Simulation summary

VPt4S3Se7 (Cm, #8), atomically thin sheet, 1-layer slab by rVV10 => cleavage energy 0.49 J/m²
Cs3KS2 (P-4m2), neutral Cs vacancy (site 1 of 3), 24-atom cell by DFT-LDA (remark: doubtful: the moment doesn't fit the electron count, so bands are partly filled on this k-mesh) => net μ_spin per cell 0.595 μB, maximum site-projected spin moment 0.046 μB
V2MoSe6 (C2/m, #12), atomically thin sheet, 2 layers thick by r2SCAN meta-GGA => computed bandgap 0.00 eV
Pd2AuBi, (110) thin film, about 9 Å thick, with silver in place of the outermost gold by HSE06 hybrid DFT => computed bandgap 0.00 eV
La2Pd3Pt9Sb2 (I4/mmm) by r2SCAN meta-GGA => density 15.30 g/cm3, nearest-neighbor distance averaged over all atoms 2.839 Å, a 5.862 Å, c-axis length 16.40 Å, mean separation ⟨d⟩ between palladium and its 12 closest neighbors 2.902 Å, mean separation ⟨d⟩ between platinum and its 12 closest neighbors 2.928 Å
Cr2Se3 (P-31c), Co substituting for Cr (site 2 of 3), 1 in 16 by HSE06 hybrid DFT => maximum site-projected spin moment 3.213 μB
Y2CS (P63/mmc), (11-20) surface, 9.2 Å film by DFT-LDA => IP 3.63 eV
TaMoS3Te (P2/m, #10), Sb substituting for Mo, 1 out of 4 by r²SCAN+D3(BJ) => a 5.864 Å, lattice parameter b 3.425 Å, c-axis length 12.82 Å, doped-site bond distance d_avg, averaged over the 6 nearest neighbours 2.676 Å, volumetric strain based on volume per atom 5.816 %